DFT results

crystal  symmetry  case  theory  site-projected magnetic moment of the outermost Mn atoms [Bohr magnetons]
Cu₇Mn(110) surface  Fm-3m, cubic  top layer a half-occupied layer of Cu, then MnCu₃  r²SCAN  4.16